Calculated properties

ωB97M-V/SMD//B3LYP-D4 with no outer waters gives the aqueous species Hf(H₃SiO₄)₂(OH)₃(H₂O)⁻ (octahedral, singlet, ligand bound by 2 O, protonated at O ×6; ligand, in any protonation state: silicate) an IAO partial charge of Hf of 1.68 e, an average IAO charge per H₃SiO₄ ligand of -0.67 e, a mean IAO charge of the hydroxo ligands of -0.51 e, a net charge of the inner-sphere water molecule in the intrinsic atomic orbital basis of 0.19 e and a highest IAO charge on any H atom of 0.439 e.